DFT results

Q: What does PBE0@PBE give for orthorhombic SnSiO₄ in Cmmm, #65?
A: The computed bandgap is 4.75 eV.

Q: What does HSE06 give for SrTi2SnO6 in P4/mmm?
A: The computed Eg^dir is 2.686 eV.

Q: What does PBE give for rutile germanium dioxide?
A: The B0 is 204 GPa.
When it is measured, the bulk modulus is 258 GPa (rutile, K' fixed at 7).

Task: estimate the PBEsol result for trigonal GaCu₄Co₃ in P3m1, #156.
Answer: ΔEf 0.10 eV/atom

Task: estimate the r2SCAN result for B2 PdTi in Pm-3m, #221.
Answer: density of states within about 0.2 eV of the Fermi energy 1.458 states/eV per atom and Fermi-surface average of vF 3.690 10⁵ m/s

Q: What does PBE give for rhombohedral Pb₂CGe in R3m, #160?
A: The density of states within about 0.2 eV of the Fermi energy is 0.427 states/eV per atom and the Fermi-surface average of vF is 8.107 10⁵ m/s.

Task: estimate the r2SCAN+rVV10 result for trigonal HgCdSSe in P3m1, #156.
Answer: cell volume per atom 27.2 Å³ per atom

Q: What does B3LYP give for wurtzite cadmium oxide in P6₃mc, #186?
A: The computed Eg^dir is 1.461 eV.
As measured, CdO (Fm-3m) has a smallest direct gap of 2.22 eV (polycrystal, optical, degenerate n-type, annealed at 800 C, Burstein shifted, photocurrent spectroscopy).

Task: estimate the PBEsol result for Ge2ZrSnO6 in R3m.
Answer: cell volume per atom 14.0 Å³ per atom

Q: What does RPBE give for tetragonal Ni₂RuTa in P4/mmm, #123?
A: The cell volume per atom is 13.5 Å³ per atom.

Q: What does PBE+D3 give for MgZnTe2 in P3m1 (-2.4% biaxial strain in the (0001) plane)?
A: The computed Eg^dir is 1.507 eV.

Task: estimate the PET-OMat-S (machine-learned potential) result for Sn3Si2C3 in P3m1 (remark: doubtful: it includes the strain energy of another functional's geometry).
Answer: ΔEf 0.37 eV/atom